Computed values

G0W0@ωB97X-D3(BJ)//ωB97X-D3(BJ) run on gaseous AlEtCl, name: chloro(ethyl)aluminium (remark: not checked against measurements) finished: binding energy of occupied level 1, counted from the highest, with levels of like energy grouped = 8.0 eV, binding energy of occupied level 2, counted from the highest, with levels of like energy grouped = 10.5 eV, binding energy of occupied level 3, counted from the highest, with levels of like energy grouped = 11.2 eV, binding energy of occupied level 4, counted from the highest, with levels of like energy grouped = 11.8 eV, binding energy of occupied level 5, counted from the highest, with levels of like energy grouped = 12.8 eV, binding energy of occupied level 6, counted from the highest, with levels of like energy grouped = 13.2 eV
G0W0@ωB97X-D3(BJ)//ωB97X-D3(BJ) run on gaseous Ir(Me-amd)(CO), name: carbonyl(N,N'-dimethylacetamidinato)iridium (remark: not checked against measurements) finished: binding energy of occupied level 1, counted from the highest, with levels of like energy grouped = 7.0 eV, binding energy of occupied level 2, counted from the highest, with levels of like energy grouped = 7.1 eV, binding energy of occupied level 3, counted from the highest, with levels of like energy grouped = 7.9 eV, binding energy of occupied level 4, counted from the highest, with levels of like energy grouped = 8.9 eV, binding energy of occupied level 5, counted from the highest, with levels of like energy grouped = 9.1 eV, binding energy of occupied level 6, counted from the highest, with levels of like energy grouped = 10.9 eV
G0W0@ωB97X-D3(BJ)//ωB97X-D3(BJ) run on gaseous Zr(NH2)(NMe2), name: amido(dimethylamido)zirconium (remark: not checked against measurements; a ground state's spin is unsure; spin-contaminated) finished: binding energy of occupied level 1, counted from the highest, with levels of like energy grouped = 5.8 eV, binding energy of occupied level 2, counted from the highest, with levels of like energy grouped = 5.8 eV, binding energy of occupied level 3, counted from the highest, with levels of like energy grouped = 8.6 eV, binding energy of occupied level 4, counted from the highest, with levels of like energy grouped = 9.6 eV, binding energy of occupied level 5, counted from the highest, with levels of like energy grouped = 11.2 eV, binding energy of occupied level 6, counted from the highest, with levels of like energy grouped = 12.6 eV
G0W0@ωB97X-D3(BJ)//ωB97X-D3(BJ) run on gaseous Zr(MeCp)2, name: bis(methylcyclopentadienyl)zirconium (remark: not checked against measurements) finished: binding energy of occupied level 1, counted from the highest, with levels of like energy grouped = 5.1 eV, binding energy of occupied level 2, counted from the highest, with levels of like energy grouped = 5.1 eV, binding energy of occupied level 3, counted from the highest, with levels of like energy grouped = 8.1 eV, binding energy of occupied level 4, counted from the highest, with levels of like energy grouped = 8.3 eV, binding energy of occupied level 5, counted from the highest, with levels of like energy grouped = 8.6 eV, binding energy of occupied level 6, counted from the highest, with levels of like energy grouped = 8.8 eV
G0W0@ωB97X-D3(BJ)//ωB97X-D3(BJ) run on gaseous Ir(OAc)2, name: bis(acetato)iridium (remark: not checked against measurements) finished: binding energy of occupied level 1, counted from the highest, with levels of like energy grouped = 8.1 eV, binding energy of occupied level 2, counted from the highest, with levels of like energy grouped = 8.1 eV, binding energy of occupied level 3, counted from the highest, with levels of like energy grouped = 8.6 eV, binding energy of occupied level 4, counted from the highest, with levels of like energy grouped = 8.8 eV, binding energy of occupied level 5, counted from the highest, with levels of like energy grouped = 9.0 eV, binding energy of occupied level 6, counted from the highest, with levels of like energy grouped = 9.2 eV
G0W0@ωB97X-D3(BJ)//ωB97X-D3(BJ) run on gaseous GeCl(NH2)3, name: triaminochlorogermane finished: binding energy of occupied level 1, counted from the highest, with levels of like energy grouped = 10.3 eV, binding energy of occupied level 2, counted from the highest, with levels of like energy grouped = 11.8 eV, binding energy of occupied level 3, counted from the highest, with levels of like energy grouped = 13.5 eV, binding energy of occupied level 4, counted from the highest, with levels of like energy grouped = 14.1 eV, binding energy of occupied level 5, counted from the highest, with levels of like energy grouped = 16.9 eV, binding energy of occupied level 6, counted from the highest, with levels of like energy grouped = 18.2 eV
G0W0@ωB97X-D3(BJ)//ωB97X-D3(BJ) run on gaseous MoCpF, name: (cyclopentadienyl)fluoromolybdenum (remark: not checked against measurements) finished: binding energy of occupied level 1, counted from the highest, with levels of like energy grouped = 6.5 eV, binding energy of occupied level 2, counted from the highest, with levels of like energy grouped = 7.1 eV, binding energy of occupied level 3, counted from the highest, with levels of like energy grouped = 7.4 eV, binding energy of occupied level 4, counted from the highest, with levels of like energy grouped = 7.7 eV, binding energy of occupied level 5, counted from the highest, with levels of like energy grouped = 10.0 eV, binding energy of occupied level 6, counted from the highest, with levels of like energy grouped = 13.2 eV
G0W0@ωB97X-D3(BJ)//ωB97X-D3(BJ) run on gaseous CuH, name: copper monohydride (remark: not checked against measurements) finished: binding energy of occupied level 1, counted from the highest, with levels of like energy grouped = 9.0 eV, binding energy of occupied level 2, counted from the highest, with levels of like energy grouped = 10.4 eV, binding energy of occupied level 3, counted from the highest, with levels of like energy grouped = 11.6 eV
G0W0@ωB97X-D3(BJ)//ωB97X-D3(BJ) run on gaseous Rh(CO)3(NO), name: tricarbonyl(nitrosyl)rhodium (remark: not checked against measurements) finished: binding energy of occupied level 1, counted from the highest, with levels of like energy grouped = 8.7 eV, binding energy of occupied level 2, counted from the highest, with levels of like energy grouped = 9.2 eV, binding energy of occupied level 3, counted from the highest, with levels of like energy grouped = 10.6 eV, binding energy of occupied level 4, counted from the highest, with levels of like energy grouped = 15.7 eV, binding energy of occupied level 5, counted from the highest, with levels of like energy grouped = 16.3 eV, binding energy of occupied level 6, counted from the highest, with levels of like energy grouped = 16.8 eV
G0W0@ωB97X-D3(BJ)//ωB97X-D3(BJ) run on gaseous ZnHCl, name: chlorohydridozinc finished: binding energy of occupied level 1, counted from the highest, with levels of like energy grouped = 11.6 eV
G0W0@ωB97X-D3(BJ)//ωB97X-D3(BJ) run on gaseous Mo(O)H2, name: dihydridooxomolybdenum (remark: not checked against measurements) finished: binding energy of occupied level 1, counted from the highest, with levels of like energy grouped = 9.5 eV, binding energy of occupied level 2, counted from the highest, with levels of like energy grouped = 10.1 eV, binding energy of occupied level 3, counted from the highest, with levels of like energy grouped = 10.9 eV, binding energy of occupied level 4, counted from the highest, with levels of like energy grouped = 12.2 eV, binding energy of occupied level 5, counted from the highest, with levels of like energy grouped = 12.6 eV, binding energy of occupied level 6, counted from the highest, with levels of like energy grouped = 14.0 eV
G0W0@ωB97X-D3(BJ)//ωB97X-D3(BJ) run on gaseous PtCl2(tmeda), name: dichloro(tetramethylethylenediamine)platinum (remark: not checked against measurements) finished: binding energy of occupied level 1, counted from the highest, with levels of like energy grouped = 8.0 eV, binding energy of occupied level 2, counted from the highest, with levels of like energy grouped = 8.2 eV, binding energy of occupied level 3, counted from the highest, with levels of like energy grouped = 8.3 eV, binding energy of occupied level 4, counted from the highest, with levels of like energy grouped = 9.2 eV, binding energy of occupied level 5, counted from the highest, with levels of like energy grouped = 10.4 eV, binding energy of occupied level 6, counted from the highest, with levels of like energy grouped = 10.5 eV
G0W0@ωB97X-D3(BJ)//ωB97X-D3(BJ) run on gaseous Cu(allyl)2, name: bis(allyl)copper (remark: not checked against measurements) finished: binding energy of occupied level 1, counted from the highest, with levels of like energy grouped = 6.3 eV, binding energy of occupied level 2, counted from the highest, with levels of like energy grouped = 7.2 eV, binding energy of occupied level 3, counted from the highest, with levels of like energy grouped = 8.2 eV, binding energy of occupied level 4, counted from the highest, with levels of like energy grouped = 9.7 eV, binding energy of occupied level 5, counted from the highest, with levels of like energy grouped = 9.7 eV, binding energy of occupied level 6, counted from the highest, with levels of like energy grouped = 10.2 eV
G0W0@ωB97X-D3(BJ)//ωB97X-D3(BJ) run on gaseous Ni(Me-amd)2, name: bis(N,N'-dimethylacetamidinato)nickel (remark: not checked against measurements) finished: binding energy of occupied level 1, counted from the highest, with levels of like energy grouped = 6.9 eV, binding energy of occupied level 2, counted from the highest, with levels of like energy grouped = 7.3 eV, binding energy of occupied level 3, counted from the highest, with levels of like energy grouped = 7.5 eV, binding energy of occupied level 4, counted from the highest, with levels of like energy grouped = 7.5 eV, binding energy of occupied level 5, counted from the highest, with levels of like energy grouped = 8.7 eV, binding energy of occupied level 6, counted from the highest, with levels of like energy grouped = 8.8 eV
G0W0@ωB97X-D3(BJ)//ωB97X-D3(BJ) run on gaseous BH(OH)2, name: dihydroxyborane finished: binding energy of occupied level 1, counted from the highest, with levels of like energy grouped = 12.5 eV, binding energy of occupied level 2, counted from the highest, with levels of like energy grouped = 12.9 eV, binding energy of occupied level 3, counted from the highest, with levels of like energy grouped = 14.0 eV, binding energy of occupied level 4, counted from the highest, with levels of like energy grouped = 14.4 eV, binding energy of occupied level 5, counted from the highest, with levels of like energy grouped = 15.9 eV, binding energy of occupied level 6, counted from the highest, with levels of like energy grouped = 18.9 eV
G0W0@ωB97X-D3(BJ)//ωB97X-D3(BJ) run on gaseous ZnMe(vinyl), name: methyl(vinyl)zinc finished: binding energy of occupied level 1, counted from the highest, with levels of like energy grouped = 9.7 eV
G0W0@ωB97X-D3(BJ)//ωB97X-D3(BJ) run on gaseous SiCl3(NH2), name: aminotrichlorosilane finished: binding energy of occupied level 1, counted from the highest, with levels of like energy grouped = 10.9 eV, binding energy of occupied level 2, counted from the highest, with levels of like energy grouped = 11.8 eV, binding energy of occupied level 3, counted from the highest, with levels of like energy grouped = 12.3 eV, binding energy of occupied level 4, counted from the highest, with levels of like energy grouped = 12.8 eV, binding energy of occupied level 5, counted from the highest, with levels of like energy grouped = 12.9 eV, binding energy of occupied level 6, counted from the highest, with levels of like energy grouped = 14.7 eV
G0W0@ωB97X-D3(BJ)//ωB97X-D3(BJ) run on gaseous C2HF3, name: trifluoroethylene finished: binding energy of occupied level 1, counted from the highest, with levels of like energy grouped = 10.5 eV, binding energy of occupied level 2, counted from the highest, with levels of like energy grouped = 14.9 eV, binding energy of occupied level 3, counted from the highest, with levels of like energy grouped = 16.2 eV, binding energy of occupied level 4, counted from the highest, with levels of like energy grouped = 16.8 eV, binding energy of occupied level 5, counted from the highest, with levels of like energy grouped = 16.9 eV, binding energy of occupied level 6, counted from the highest, with levels of like energy grouped = 18.2 eV
G0W0@ωB97X-D3(BJ)//ωB97X-D3(BJ) run on gaseous W(C2Me2)(CO)4, name: (2-butyne)tetracarbonyltungsten (remark: not checked against measurements) finished: binding energy of occupied level 1, counted from the highest, with levels of like energy grouped = 7.4 eV, binding energy of occupied level 2, counted from the highest, with levels of like energy grouped = 8.0 eV, binding energy of occupied level 3, counted from the highest, with levels of like energy grouped = 9.3 eV, binding energy of occupied level 4, counted from the highest, with levels of like energy grouped = 10.4 eV, binding energy of occupied level 5, counted from the highest, with levels of like energy grouped = 10.4 eV, binding energy of occupied level 6, counted from the highest, with levels of like energy grouped = 14.1 eV
G0W0@ωB97X-D3(BJ)//ωB97X-D3(BJ) run on gaseous Fe(C2Me2)(CO)3, name: (2-butyne)tricarbonyliron (remark: not checked against measurements) finished: binding energy of occupied level 1, counted from the highest, with levels of like energy grouped = 8.4 eV, binding energy of occupied level 2, counted from the highest, with levels of like energy grouped = 8.5 eV, binding energy of occupied level 3, counted from the highest, with levels of like energy grouped = 9.5 eV, binding energy of occupied level 4, counted from the highest, with levels of like energy grouped = 10.0 eV, binding energy of occupied level 5, counted from the highest, with levels of like energy grouped = 10.4 eV, binding energy of occupied level 6, counted from the highest, with levels of like energy grouped = 14.6 eV
G0W0@ωB97X-D3(BJ)//ωB97X-D3(BJ) run on gaseous Ta(SH)4, name: tetrakis(sulfanyl)tantalum (remark: not checked against measurements) finished: binding energy of occupied level 1, counted from the highest, with levels of like energy grouped = 7.3 eV, binding energy of occupied level 2, counted from the highest, with levels of like energy grouped = 9.5 eV, binding energy of occupied level 3, counted from the highest, with levels of like energy grouped = 10.2 eV, binding energy of occupied level 4, counted from the highest, with levels of like energy grouped = 10.5 eV, binding energy of occupied level 5, counted from the highest, with levels of like energy grouped = 11.1 eV, binding energy of occupied level 6, counted from the highest, with levels of like energy grouped = 11.1 eV
G0W0@ωB97X-D3(BJ)//ωB97X-D3(BJ) run on gaseous ZnCl(OCH2CF3), name: chloro(2,2,2-trifluoroethoxo)zinc finished: binding energy of occupied level 1, counted from the highest, with levels of like energy grouped = 11.0 eV
G0W0@ωB97X-D3(BJ)//ωB97X-D3(BJ) run on gaseous Te(OH), name: hydroxotellurium (remark: not checked against measurements) finished: binding energy of occupied level 1, counted from the highest, with levels of like energy grouped = 8.4 eV, binding energy of occupied level 2, counted from the highest, with levels of like energy grouped = 8.7 eV, binding energy of occupied level 3, counted from the highest, with levels of like energy grouped = 9.3 eV, binding energy of occupied level 4, counted from the highest, with levels of like energy grouped = 12.3 eV, binding energy of occupied level 5, counted from the highest, with levels of like energy grouped = 13.1 eV, binding energy of occupied level 6, counted from the highest, with levels of like energy grouped = 16.1 eV
G0W0@ωB97X-D3(BJ)//ωB97X-D3(BJ) run on gaseous BH(AsH3), name: (arsine)hydridoboron (remark: not checked against measurements; a ground state's spin is unsure; a species has a lower, rearranged form) finished: binding energy of occupied level 1, counted from the highest, with levels of like energy grouped = 7.1 eV, binding energy of occupied level 2, counted from the highest, with levels of like energy grouped = 8.1 eV, binding energy of occupied level 3, counted from the highest, with levels of like energy grouped = 12.1 eV, binding energy of occupied level 4, counted from the highest, with levels of like energy grouped = 12.7 eV, binding energy of occupied level 5, counted from the highest, with levels of like energy grouped = 14.0 eV, binding energy of occupied level 6, counted from the highest, with levels of like energy grouped = 14.4 eV